Computed values

* non-crystalline Ga2O3, Ga atom (bonded to 5 O; 2.70 Å from the defect) at interstitial H (charge +1; as a hydroxyl; nearest metals Ga at 2.4 Å, Ga at 2.4 Å, Ga at 2.5 Å, Ga at 2.5 Å and Ga at 2.6 Å): r2SCAN (remark: such values missed their lab check; a learned potential made the glass) nuclear quadrupole coupling constant C_Q of ⁷¹Ga -6.8 MHz, ηQ 0.89
* reaction Zr(CH3CH(CH2)CH3)I3* + H* → ZrI3* + CH3CH(CH3)CH3* on Al-terminated D023-ZrAl3(110): rev-vdW-DF2 (remark: this method missed its lab check) transition-state energy relative to the separately adsorbed reactants 0.70 eV
* hydroxylated (-111)-oriented monoclinic HfO2 surface with 2.3 × 10¹⁴ terminal and 2.3 × 10¹⁴ bridging OH per cm², band of the bend of OH bonded to two Hf (the lower in wavenumber of 2 such; 2 modes per cell) at the reacting site before the step O-H* + MoF6 → O-MoF5* + HF, 1.3 nm² per periodic cell: r2SCAN+rVV10 (remark: not checked against measurements; other bonds also changed, which the equation doesn't show) surface-normal component of the infrared intensity per cell 60 km/mol
* uncoated GaN(10-10) substrate, ordered monolayer of the amine C18H39N (R-NH2 → RNH2*, R = octadecyl), 2.43 molecules per square nanometre, with 2 in the computational cell: optB88-vdW on rev-vdW-DF2 geometries (remark: this kind of calculation missed its lab check; such changes were mostly too negative; protons moved, so the layer isn't quite the equation's product) change in work function after coating, taken as the vacuum-level step with band bending neglected -0.53 eV
* Pb-doped β-Ga2O3 (C2/m, 4.17% of Ga sites substituted, 1.6×10²¹ cm⁻³), neutral dopant in a periodic supercell, site coordinated by 6 O, undoped r2SCAN lattice parameters, Cs site symmetry, without SOC: LAK on r2SCAN geometries (remark: not checked against measurements; another form is close in energy, and other methods may prefer it; one dopant per cell can't show mixed charge states) ratio of free-carrier concentration in the host bands to dopant concentration 0.00
* a-Ga-Zn-O (cation ratio Ga:Zn = 1:1), O atom (neighbours Ga at 1.86 Å (which has 3 O), Ga at 1.91 Å (4 O), Zn at 1.98 Å (4 O); 2.84 Å from the defect) at an O vacancy holding one H (charge -1; as H on metal; the missing O was bonded to 1 Ga and 3 Zn; nearest metals Ga at 1.8 Å, Zn at 2.6 Å, Zn at 2.6 Å, Zn at 2.7 Å and Ga at 2.8 Å): r2SCAN ΔSCF (remark: not checked against measurements; a learned potential made the glass; metals trap two of the electrons; includes a lasting rearrangement of the glass; without the cell's charged background, about 0.2 eV higher per unit of positive charge) core-electron binding energy shift ΔCEBE of O 1s from the O mean in the defect-free film 0.29 eV
* diamond cubic Si [Fd-3m], Sn on Si's site next to interstitial Cr, charge +1, spin 5/2, about C2v symmetry, nucleus: Si with 4 Si at 2.33 to 2.42 Å and 1 Cr at 2.48 Å, 2.48 Å from the atom with the most spin, mean of 2 alike: HSE06 (remark: the isotropic part lacks core polarization) ²⁹Si Fermi contact term 7.91 MHz, ²⁹Si anisotropic hyperfine parameter b (with A∥ = a + 2b) 0.65 MHz
* amorphous In-Ga oxide (In:Ga = 1:2), O atom (of a hydroxyl; neighbours In at 2.18 Å (which has 5 O), In at 2.21 Å (5 O); H at 0.970 Å; 0.97 Å from the defect) at interstitial H (charge -1; as a hydroxyl; nearest metals Ga at 2.3 Å, In at 2.5 Å, In at 2.5 Å, In at 2.8 Å and Ga at 3.1 Å): r2SCAN (remark: such values missed their lab check; a learned potential made the glass; metals trap two of the electrons, and in HSE06 such forms are almost never as stable as charge +1; includes a lasting rearrangement of the glass) nuclear quadrupole coupling constant C_Q of ¹⁷O 7.20 MHz, ηQ 0.70
* 2H-AlN, nitrogen–gallium complex (N_i–Ga_Al), q = +2, S = 1/2, approximately C1 symmetry: r2SCAN on HSE06 geometries net unpaired spin on all aluminum atoms combined 0.08 electrons, net unpaired spin on all gallium atoms combined 0.00 electrons, net unpaired spin on all nitrogen atoms combined 0.92 electrons
* Q³ α-cristobalite SiO2(101) surface (4.9 SiOH nm⁻²), band of the bend of OH bonded to Si (the lower in wavenumber of 2 such; one mode per cell) at the reacting site after the step O-SiMe3* + SiH(NMe2)3 → O-SiH(NMe2)2* + SiMe3(NMe2) (earlier: SiMe3(NMe2) binds at O-H and loses NMe2 as HNMe2), 1.6 nm² per periodic cell: r2SCAN+rVV10 (remark: such values missed their lab check in r2SCAN+rVV10; the product may have lower forms) harmonic vibrational wavenumber ν̃ 1029 cm⁻¹
* rock-salt ZrN, vacancy–platinum complex (Vac_Zr–Pt_Zr), minimum-energy geometry along the jump path: PBEsol (remark: not checked against measurements) lowest eigenvalue of the elastic dipole tensor (positive for lattice expansion) 3.2 eV, middle principal value of the elastic dipole tensor Pij (positive = expands the crystal) 4.5 eV, highest principal component of the elastic dipole tensor, P_max (positive for expansion of the host) 4.7 eV
* bare α-Al2O3(0001), reaction BCl3 → BCl2* + Cl* (dissociative adsorption), 1.37 nm² cell: HSE06-D3(BJ)//r2SCAN+rVV10 (remark: not checked against measurements; the product has a lower form) reaction energy from separated reactants to product -2.19 eV
* CH3OH(ads) → CH3O(ads) + H(ads) on MeCp-covered Ir(111) (1.9 MeCp/nm²), slab cell with a surface area of 1.61 nm²: rev-vdW-DF2 (remark: this method missed its lab check on clean surfaces' barriers) activation energy (Ea) relative to the adsorbed reactant state 0.61 eV, transition-state energy relative to the separately adsorbed products 0.55 eV
* aqueous cleavage of the Si-H bond of SiH-H on an edge of a ten-atom cage cut from silicon and capped with H, as on a (100) face (a cluster model of silicon) by water (helped by H3PO4), 3 extra explicit H2O, [etchant] = 1 M, direct route, no adduct: ωB97M-V/SMD//B3LYP-D4 (remark: this method missed its lab check) Gibbs free energy of the reactant complex relative to the separated reactants at 25 °C 25.0 kJ/mol, activation free energy ΔG‡ for Si–H scission with Si–O bond formation and 4 H transfers at 25 °C (referenced to infinitely separated reactants) 141.2 kJ/mol, free energy of the product complex with respect to the isolated reactants at 25 °C -17.1 kJ/mol
* β-Si3N4(0001) with 6.0 NH2/nm² and 6.0 NH/nm², band of the Hf-N stretch of NH2 bonded to Hf (mixed with the rock of NH2 bonded to Hf and Si; one mode per cell) at the reacting site after the step N-HfCl3* + NH3 → N-HfCl2(NH2)* + HCl (earlier: HfCl4 binds at N-H and loses Cl as HCl), 1.5 nm² per periodic cell: rev-vdW-DF2 (remark: such values missed their lab check in r2SCAN+rVV10; the product may have lower forms; less sure, as it couples to atoms that were held) harmonic vibrational wavenumber ν̃ 490 cm⁻¹
* reaction Ni(CO)4* → Ni(CO)3* + CO* on Ni-terminated δ-Ni2Si(100) (axes b < a < c) precovered with 4.8 I per nm², slab cell with a surface area of 1.05 nm²: r2SCAN+rVV10//rev-vdW-DF2 (remark: the same calculation in rev-vdW-DF2 missed its lab check on clean surfaces' barriers; the saddle has no imaginary mode on a rigid slab; the layer rearranges into a higher form than its reference, and a lower one may exist) apparent activation energy relative to the gas-phase reactant -2.36 eV
* cubic GaAl3P4 [P-43m, cubic], silicon incorporated on the gallium sublattice, atomically ordered alloy: DD-RSH-CAM + a hydrogenic model with r2SCAN's band mass (remark: this method missed its lab check) (+/0) defect level above the top of the valence band 2.31 eV, (+/0) defect level below the bottom of the conduction band 0.15 eV
* O interstitial in amorphous In2O3, at a site where it rests at charge 0 as a peroxide ion, with O bonded to In at 2.20 Å, In at 2.49 Å, In at 2.58 Å, In at 2.65 Å, and O bonded to In at 2.21 Å, In at 2.27 Å, In at 2.31 Å: HSE06 (relaxed in HSE06) (remark: a learned potential made the glass; not checked against measurements, and a related check on crystals missed; the RPA puts such levels lower in energy; one site in one model) (0/2-) defect level below the bottom of the conduction band 0.56 eV
* SiMe3(NHSiMe3) adsorbed on bare wurtzite ZnO(10-10), molecular adsorption, coverage 0.54 nm⁻²: HSE06-D3//r2SCAN+rVV10 (remark: not checked against measurements; at best metastable, as a reacted form is lower in r2SCAN+rVV10) adsorption energy, negative when adsorption is favourable -1.81 eV
* MoF5* + SiCl3* -> MoF4* + SiCl3F* on Si-terminated Mo5Si3 (110): optB88-vdW//rev-vdW-DF2 (remark: this method puts whole depositions too far uphill) ΔE of reaction with adsorbates at infinite separation 0.46 eV
* clean Re(0001), ordered monolayer of the phosphonic acid C12H27O3P (R-PO(OH)2 → RPO3H* + ½ H2, R = dodecyl), 4.36 molecules per square nanometre, with 2 in the computational cell: rev-vdW-DF2 number of gauche dihedrals in the tail chains 0 per cell, number of adsorbate–surface bonds averaged over the molecules 3 per molecule, mean bond length between adsorbate O and surface Re 2.29 Å
* In–P bond cleavage in InCl2(H2O)-PH2 (a cluster model of InP) by OH⁻ in aqueous solution, extra explicit H2O: 3, etchant: 1 mol/L, reaction type: hydrolysis: PBE0-D3(BJ)/SMD//B3LYP-D4 (remark: this method missed its lab check; includes the metal's uptake of water; the metal may hold too few waters) free energy of the product complex with respect to the isolated reactants at 25 °C 1.1 kJ/mol
* Ti substituting for Si at the coincidence interface of tetragonal MoSi2(110) with Ti-terminated TiN(111), most stable solute position, Γ = 1/0.71 atoms/nm², 4:9 interface supercell, twisted by 0.1°, TiN lattice strained 0.9% and 0.6%: r2SCAN (remark: an idealized interface, with no sites tried inside the TiN) d_min(Ti-Si) at the Ti solute 2.62 Å, d_min(Ti-Mo) at the Ti solute 2.63 Å, distance between the titanium solute and its closest titanium neighbor 2.84 Å, Ti solute charge from Bader analysis 1.08 e, local magnetic moment of the Ti solute from Hirshfeld analysis 0.00 μB, Ti solute Voronoi volume 14.7 Å3
* reaction Rh(EtCp)(chd)* → Rh(cyclo[C(CHCH3)CHCHCHCH])(chd)* + H* on Rh(211) precovered with 7.3 CO per nm², 1.78 nm² cell, chd: 1,3-cyclohexadiene: optB88-vdW//rev-vdW-DF2 (remark: the same calculation in rev-vdW-DF2 missed its lab check on clean surfaces' barriers) activation energy (Ea) relative to the adsorbed reactant state 0.79 eV, apparent activation energy relative to the gas-phase reactant -2.04 eV